Task: estimate the HISS result for tetragonal Ga2MgSiN4 (space group No. 121).
Answer: calculated band gap by HISS 5.13 eV and calculated excess of the least direct gap over the band gap by HISS 0.15 eV

Q: What does r2SCAN give for orthorhombic Th5AsS4 (space group No. 71)?
A: The density is 9.36 g/cm³, the energy above competing phases is 9 meV/atom, the cohesive energy is 6.38 eV/atom and the states at Fermi level is 0.62 per eV per atom.

Q: What does r2SCAN give for hexagonal ordered SrGa1.5Al0.5 (space group No. 187)?
A: The density is 4.34 g/cm³, the energy above competing phases is 3 meV/atom, the cohesive energy is 3.14 eV/atom and the states at Fermi level is 0.41 per eV per atom.

Task: estimate the r2SCAN result for the (01-18) surface of CuPt-ordered InGaSb2 (space group R3m).
Answer: surface energy 0.5 J/m²